SiOCH model surface of methylated a-SiO2 (2.8 Si-CH3/nm², 1.4 OH/nm²), reaction O-H* + Co(iPr-amd)2 → O-Co(iPr-amd)* + HiPr-amd (Co(iPr-amd)2 = bis(N,N'-diisopropylacetamidinato)cobalt), 1.45 nm² periodic slab model / r2SCAN+rVV10 (remark: one patch of a glass that a learned potential made; the slab may have a lower form) / zero-point energy correction to the transition-state energy relative to the separated reactants 0.01 eV
a-HfO2 (6.7 OH/nm²), reaction O-H* + Y(MeCp)3 → O-Y(MeCp)2* + MeCpH (Y(MeCp)3 = tris(methylcyclopentadienyl)yttrium) at a full inhibitor layer of butanethiol (bound by BuSH + OH* → C4H9S* + H2O; 3.3 per nm²), 1.19 nm² periodic slab model / r2SCAN+rVV10 (remark: not checked against measurements; a spectator ligand has slipped on or left its metal; a surface atom is drawn up, over an unknown barrier; an unconfirmed saddle; crowded by its periodic images; one patch of a glass that a learned potential made) / transition-state energy relative to the adsorbed state 2.22 eV
bare TiN(100), reaction [C6H6N]* + InCp → C5H5* + [C6H6N]In (InCp = (cyclopentadienyl)indium) at a full inhibitor layer of aniline (bound by aniline → C6H6N* + ½ H2; 4.5 per nm²), 1.78 nm² cell / rev-vdW-DF2//r2SCAN+rVV10 (remark: not checked against measurements; from a constrained structure, not a true saddle; its electronic state is in doubt) / transition-state energy relative to the adsorbed state 4.22 eV
clean Ru(0001) surface, reaction CCTBA → C12H9Co2O6* + H* (by C-H scission; CCTBA = dicobalt hexacarbonyl tert-butylacetylene) at a full inhibitor layer of butanethiol (bound by BuSH → C4H9S* + ½ H2; 5.7 per nm²), less one molecule per cell,, 1.57 nm² periodic slab model / rev-vdW-DF2//r2SCAN+rVV10 (remark: not checked against measurements) / energy of the adsorbed products relative to the separated reactants 1.89 eV
clean Cu(111) surface, reaction Mo(PhEt)2 → C16H19Mo* + H* (by C-H scission; Mo(PhEt)2 = bis(ethylbenzene)molybdenum), A = 1.48 nm², P = 10 Pa / transition-state theory on r2SCAN+rVV10 (remark: this method missed its lab check on sticking probabilities; a structure isn't fully relaxed; assumes that the H is carried off; crowded by its periodic images; the adsorbed molecule is an ion; the path was followed in a higher electronic state; the saddle may be that of another motion; with estimated vibrations) / common logarithm of the net per-site reaction rate in s⁻¹ at 150 °C, competition from other reactions ignored -5.5 / common logarithm of the net per-site reaction rate in s⁻¹ at 250 °C, competition from other reactions ignored -2.0 / common logarithm of the net per-site reaction rate in s⁻¹ at 350 °C, competition from other reactions ignored -0.7 / common logarithm of the net per-site reaction rate in s⁻¹ at 450 °C, competition from other reactions ignored -0.6
bare W(110), reaction Mo(cht)(CO)3 → Mo(cht)(CO)2* + CO* (Mo(cht)(CO)3 = tricarbonyl(cycloheptatriene)molybdenum) at a full inhibitor layer of butylphosphonic acid (bound by BuPO3H2 → PC4H10O3* + ½ H2; 5.4 per nm²), 1.48 nm² cell, gas at 10 Pa / transition-state theory on r2SCAN+rVV10 (remark: not checked against measurements; a structure isn't fully relaxed; from a constrained structure, not a true saddle; with estimated vibrations) / log10(ν / s⁻¹) of the reaction out of the adsorbed state at 250 °C 9.7 / log10[k(250 °C)/s⁻¹] for the adsorbed precursor state reacting -71.7